| compound | space group | case | method | remark | Em along [010] [eV] | upper bound on the 3D migration barrier [eV] | energy of the highest solute–vacancy exchange transition state above the lowest-energy solute–vacancy pair [eV] |
|---|---|---|---|---|---|---|---|
| MoN | Pnma | vacancy-mediated Si diffusion, substituting for Mo, with an Mo vacancy partner, cell setting b < c < a | optB86b-vdW on r²SCAN geometries | not checked against measurements; the perfect host can distort, which makes this less sure; a structure wasn't relaxed in its final electronic state; activation energies built on it missed their lab check | 3.38 | 3.61 | 3.38 |